PBEsol run on GeSiO4 [P-421m], neutral O vacancy (next to 2 Ge and 1 Si), 24-atom cell finished: mean outward shift of the defect site's first shell of neighbours = -0.174 Å, largest shift of a host atom = 0.612 Å